DFT results

When LiNbIrIn (F-43m) is calculated with vdW-DF-C09, the ΔEf is -0.39 eV/atom.

When Mg2Ge5ZnO8 (P4mm) is calculated with r2SCAN+rVV10 (remark: doubtful: it includes the strain energy of another functional's geometry), the ΔEf is -1.47 eV/atom.

When intermetallic Cu5RuAl6 (No. 65) is calculated with r²SCAN, the ΔEf is -0.35 eV/atom.

We ran PET-OMat-S (machine-learned potential) on the barium palladium phosphide Ba2Pd3P3 (No. 71) and found that its ΔEf is -0.84 eV/atom.

We ran MS-PBEl on the silver radium rhenium oxide AgRa2ReO6 (No. 225) and found that its ΔEf is -1.82 eV/atom.

We ran HSE06 on Al8Sn (I4/mmm) and found that its ΔEf is 0.09 eV/atom.

We ran MACE-MPA-0+D3(BJ) (machine-learned potential) on Si6H22N2O6P2 (No. 14) (remark: doubtful: it relaxed to a cell whose proportions differ from the given one's by over 8%) and found that its ΔEf is -0.65 eV/atom.

When PtTaS2Se2 (No. 12) is calculated with HSE06+D3(BJ) (remark: doubtful: it includes the strain energy of another functional's geometry), the ΔEf is -0.63 eV/atom.

When Li2NbVS4 (P-6m2) is calculated with PBEsol, the ΔEf is -1.34 eV/atom.

We ran PBEsol on Ba2MnB2O6 (R-3m) (remark: not the ground state) and found that its ΔEf is -2.58 eV/atom.

When the titanium gallium nitride Ti3GaN2 (No. 194) is calculated with HSE06, the ΔEf is -1.47 eV/atom.

We ran PBEsol on WTeO6 (No. 191) and found that its ΔEf is -1.54 eV/atom.

When PbSn2ZnSe4 (P2/m) is calculated with r²SCAN, the ΔEf is -0.44 eV/atom.

We ran BEEF-vdW on intermetallic Sc8MnCu2 (No. 12) (remark: doubtful: it includes the strain energy of another functional's geometry) and found that its ΔEf is -0.09 eV/atom.

When WTi2Mo2C5 (R3m) is calculated with PET-OMat-S (machine-learned potential), the ΔEf is -0.31 eV/atom.

We ran PBEsol on intermetallic Pd3In4 (No. 12) and found that its ΔEf is -0.42 eV/atom.

We ran SevenNet-l3i5+D3(BJ) (machine-learned potential) on C18H16S2 (No. 14) and found that its ΔEf is -0.07 eV/atom.

When AgSbF4 (No. 123) is calculated with PBEsol, the ΔEf is -1.76 eV/atom.

When the magnesium cobalt silicide Mg2Co2Si3 (No. 12) is calculated with PBEsol, the ΔEf is -0.45 eV/atom.

We ran BEEF-vdW on the lanthanum nickel phosphide La2NiP (No. 62) and found that its ΔEf is -0.94 eV/atom.

Measurements on Sn2S3 (Pnma) find a formation enthalpy of -63 kcal/mol (298 K). We ran r2SCAN+rVV10 on Sn2S3 (R-3m) (remark: doubtful: it relaxed to a cell whose proportions differ from the given one's by over 8%) and found that its ΔEf is -0.53 eV/atom.

When the molybdenum nickel gallium carbide Mo4NiGaC2 (No. 187) is calculated with LDA (remark: doubtful: it includes the strain energy of another functional's geometry), the ΔEf is -0.03 eV/atom.

We ran PBEsol on intermetallic URh5Al2 (No. 139) and found that its ΔEf is -0.80 eV/atom.

When Hf3TaC2N2 (No. 166) is calculated with PET-OMat-S (machine-learned potential), the ΔEf is -1.36 eV/atom.